- rock-salt HgS [Fm$\bar{3}$m, no. 225]: MS-B86bl mean density of states in a window of roughly ±0.4 eV centred on E$_{F}$ 0.414 states/eV per atom
- In$_{2}$SbAs [P4/nmm, no. 129], 2 + 2 superlattice: DFT (PBEsol) mean density of states in a window of roughly ±0.4 eV centred on E$_{F}$ 0.527 states/eV per atom, Voigt–Reuss–Hill shear modulus 16.93 GPa, Young's modulus (Voigt–Reuss–Hill average) 46.59 GPa, isotropic Poisson ratio (VRH) 0.376
- η-AuSn4 [Ccce]: vdW-DF-cx mean density of states in a window of roughly ±0.4 eV centred on E$_{F}$ 0.438 states/eV per atom
- PdAu [Pm$\bar{3}$m, no. 221], 1 + 1 superlattice: TPSS (remark: doubtful: the average over energy may be far from the value at the Fermi level itself, and can even change the other way) mean density of states in a window of roughly ±0.4 eV centred on E$_{F}$ 0.833 states/eV per atom